First-principles data

| Compound | System | Method | Remark | Result |
|---|---|---|---|---|
| gaseous InMe3(NCMe) | name: (acetonitrile)trimethylindium | binary-encounter-Bethe (BEB) theory on G0W0 levels//ωB97X-D3(BJ) | not checked against measurements | total EI cross section (10 eV) 0.630 Å²; total EI cross section (12 eV) 1.46 Å²; total EI cross section (15 eV) 3.89 Å²; total EI cross section (20 eV) 8.56 Å²; total EI cross section (30 eV) 15.4 Å²; total EI cross section (50 eV) 20.9 Å² |
| arsenic-vacancy–hydrogen complex near the interface of Al2O3-capped cation-terminated In0.5Ga0.5As(001) | 4.9 Å into the In0.5Ga0.5As from interface 1, the upper cation-terminated (001) face of In0.5Ga0.5As against Al2O3 | r2SCAN | one site in one model; this method missed its lab check | length of the Ga-H bond, charge +2 1.595 Å; Ga-H stretch harmonic vibrational frequency in the +2 charge state 1683 cm^-1; anharmonic Ga-H stretch wavenumber, charge state +2 1585 cm^-1; harmonic Ga–D stretching frequency, charge state +2 1199 cm^-1; anharmonic fundamental Ga–²H stretch wavenumber, charge state +2 1149 cm^-1 |
| CH2C(CH2)NH* → CH2C(CH2)N* + H* on η2-CuAl(001) (Al/Cu-terminated, axis convention b < c < a) | - | rev-vdW-DF2 | - | length of the breaking N-H bond in the transition state 1.86 Å; absolute value of the transition-state imaginary frequency, frozen slab 814 cm^-1; net Bader charge of the adsorbate at the transition state -2.10 e; zero-point energy correction to the forward activation energy -0.22 eV |
| wurtzite gallium mononitride | Fe–Mg complex (Fe_Ga–Mg_Ga), in its lowest form at each charge | r2SCAN | not checked against measurements | (1-/0) CTL above the VBM 0.57 eV; d(E_T − E_V)/dp, 0/-1 level 7 meV/GPa; pressure coefficient of the depth of the (0/-1) charge transition level below the conduction band edge 28 meV/GPa |